Calculated properties

1. Ag6AlSn [Pmm2]: GGA-PBE D(E) averaged from about 0.4 eV below to about 0.4 eV above EF 0.290 states/eV per atom
2. Si2GeSn [R3m], (11-20) surface, 4.1 Å film, hydrogen-capped: GGA-PBE ionization potential (IP) 4.99 eV
3. ScSbSeTe2 [R3m, No. 160]: HSEsol calculated min. direct gap 1.082 eV
4. ordered Ge0.5Si0.5O2 [Cmmm, No. 65], (010) surface plane, 9.2 Å film: GGA-PBEsol ionization potential (IP) 7.56 eV
5. γ-stannous fluoride, (001) surface plane, 6.1 Å film: PBE0@PBE CBM depth below vacuum 2.00 eV
6. zinc telluride, V_Zn^0 center, 32-atom cell, Te-rich: MACE-MPA-0 (machine-learned potential) formation energy 0.67 eV
7. TaGe2, (0001) film, about 11 Å thick, with Al for the outermost Ge: GGA-PBEsol mean nearest-neighbor separation 2.636 angstrom, vertical distance between the top and bottom atoms 9.301 angstrom, separation between a replacement atom and the closest atom in the rest of the thin film 2.712 angstrom
8. CuAlH4 [Cmmm, No. 65], (100) surface plane, 5.9 Å film: WC ionization potential (IP) 4.77 eV
9. TiAl4 [Immm], (001) surface, 14.0 Å film: EAM (force field) surface energy γ 0.96 J/m²
10. PtPd3Ni2Si3 [Amm2, No. 38]: SevenNet-l3i5 (machine-learned potential) Hill shear modulus 42.85 GPa, VRH Young's modulus 119.5 GPa
11. Pt2CdIn3Zn2 [I4mm, No. 107]: GGA-PBEsol enthalpy of formation -0.18 eV/atom
12. Ga2AlAs3 [P3m1, No. 156], (11-20) surface plane, 8.1 Å film: PBE+D4 (remark: doubtful: it includes the strain energy of another functional's geometry) surface energy γ 0.87 J/m²
13. Al4Te2SeS [Pm], Sn substituting for Al (site 1 of 4), under +0.5% of biaxial strain in the (100) plane (on the ordered crystal's own axes), 12.5% Sn: GGA-PBE lattice parameter a 6.359 angstrom, cell length b 3.997 angstrom, lattice constant c 9.571 angstrom, ⟨d⟩ from the doped site to its 4 NNs 2.715 angstrom, change in average atomic volume 3.786 %
14. Pb3S2Se [P-3m1]: HSE calculated min. direct gap 0.705 eV
15. ordered Sn0.5Ge0.5Se [Pmc2_1, No. 26], two-dimensional structure, 1 layer: rev-vdW-DF2 (remark: doubtful) CBM depth below vacuum 3.85 eV
16. niobium phosphide [P6_3/mmc, No. 194], O_P center, 25% O: GGA-PBE D(E) averaged from about 0.4 eV below to about 0.4 eV above EF 0.407 states/eV per atom
17. ordered Hg0.25Zn0.75S [Cm, No. 8], (010) surface plane, 7.7 Å film: GGA-PBEsol surface energy γ 0.36 J/m²
18. Pt2CuAl [P4/mmm, No. 123], V_Pt^0 center, 32-atom cell: GGA-PBE average outward displacement of the defect's nearest neighbors -0.049 angstrom, max. displacement of host atoms 0.066 angstrom
19. ordered ZnSe0.5Te0.5 [R3m, No. 160], (11-20) surface plane, 8.3 Å film: GGA-PBEsol CBM depth below vacuum 3.67 eV
20. Mg2ZnCl6, two-dimensional structure: GGA-PBEsol ionization potential (IP) 7.87 eV
21. SnGeO4 [Pnc2], neutral Ge vacancy, 24-atom cell, from the pure elements: r²SCAN formation energy 11.76 eV
22. ordered Sc0.8In0.2N [I4/mmm, No. 139], (110) surface plane, 6.8 Å film: r²SCAN surface energy γ 1.26 J/m²
23. HfSiC2 [P3m1, No. 156]: GGA-PBEsol calculated largest gap near EF 1.009 eV, calculated HOMO-LUMO energy gap ΔEHL 1.009 eV
24. ordered W0.25Mo0.75Se2 [P-6m2, No. 187], Mo_Se^0 center (site 1 of 4), 36-atom cell, from the pure elements: rev-vdW-DF2 formation energy 4.85 eV